DFT results

PbGe7 (space group No. 156) | GGA-PBEsol | formation enthalpy 0.1 eV atom⁻¹
Mg2ScNbO6 (space group No. 123) | PW91 | formation enthalpy -2.5 eV atom⁻¹
FeCoNi2 (space group No. 160) | r2SCAN+rVV10 (remark: doubtful: it includes the strain energy of another functional's geometry) | formation enthalpy 0.0 eV atom⁻¹
IrCo3 (space group No. 166) | AM05 (remark: doubtful: it includes the strain energy of another functional's geometry) | formation enthalpy 0.1 eV atom⁻¹
In5PAs4 (space group I-4) | AM05 (remark: doubtful: it includes the strain energy of another functional's geometry) | formation enthalpy -0.2 eV atom⁻¹
SbNbF8 (space group No. 12) | PBE+D3(BJ) | formation enthalpy -2.6 eV atom⁻¹
In2GaAlO6 (space group No. 187) | PBE+D3 (remark: doubtful: it includes the strain energy of another functional's geometry) | formation enthalpy -2.0 eV atom⁻¹
PbSrSn2O6 (space group No. 123) | r2SCAN meta-GGA | formation enthalpy -2.0 eV atom⁻¹